DFT results

We ran HSE06 on CrNi5 (#189) (remark: doubtful: it includes the strain energy of another functional's geometry) and found that its formation energy is 0.1 eV/atom. When Ta2NbC3 (#63) is calculated with r2SCAN, the lattice constant a is 4.466 Å, the lattice constant b is 13.46 Å, the lattice constant c is 4.466 Å, the density is 12.15 g/cm³, the mean distance to the nearest neighbour is 2.226 Å and the shortest distance between two atoms is 2.220 Å. When NbCu2 (#191) is calculated with optB86b-vdW (remark: doubtful: it includes the strain energy of another functional's geometry), the formation energy is 0.0 eV/atom. When HfZrCoSi2 (I-4m2) is calculated with MS0, the magnetic moment is 0.3 μB/atom. We ran MACE-MPA-0 (machine-learned potential) on a neutral S vacancy in NaPdPS4 (Fmmm) (28-atom cell, from the pure elements) and found that its formation energy is 1.7 eV. We ran HSE06+D3 on a 2D sheet of CdI2 (#166) (2-layer) and found that its cleavage energy is 0.1 J/m2. When FeCoPd2P2 (#115) is calculated with OFR2, the density of states within about 0.4 eV of the Fermi level is 0.575 states/eV per atom. We ran HSE06 on a neutral Cl vacancy (next to 3 Mg) in MgAgCl3 (P21/m) (40-atom cell) (remark: doubtful: a missing or small moment may come from starting with too little spin, or none) and found that its calculated widest gap near the Fermi level is 3.894 eV and its calculated gap between filled and empty levels is 0.000 eV. When molybdenum at the manganese position in Ta2MnSe4 (#2) (1 out of 4) is calculated with HSE06, the net spin moment of the cell is 5.152 μB and the largest spin moment on one atom is 4.353 μB. We ran PBEsol on platinum at the iron position (next to 4 Fe and 4 Si) in gupeiite (Fe3Si) (1 out of 24) and found that its density of states within about 0.4 eV of the Fermi level is 0.835 states/eV per atom, its spin polarisation near the Fermi level is 15.09 %, its net spin moment of the cell is 37.99 μB and its largest spin moment on one atom is 2.548 μB. We ran r2SCAN on CuAl7 (Cm) and found that its lattice constant a is 5.554 Å, its lattice constant b is 18.26 Å and its lattice constant c is 2.804 Å. We ran r2SCAN+D3(BJ) on Pt3TeS5 (#8) and found that its volume is 20 Å³/atom. When the (100) surface of ZrAg2 (I4/mmm) (7.0 Å film) is calculated with r2SCAN+SOC, the surface energy is 1.7 J/m2. We ran MACE-MPA-0 (machine-learned potential) on a neutral Br vacancy (site 4 of 6) in CsLi2YBr6 (P1) (30-atom cell, from the pure elements) and found that its formation energy is 3.0 eV. We ran PBEsol on the neutral hydrogen interstitial in KAt (#225) (32 atoms/cell) and found that its calculated widest gap near the Fermi level is 1.361 eV and its calculated gap between filled and empty levels is 1.361 eV. When Ca3ScTi2O9 (#164) is calculated with PBEsol, the density of states within about 0.4 eV of the Fermi level is 0.399 states/eV per atom and the highest zone-centre vibration of the computed cell is 835.8 cm⁻¹.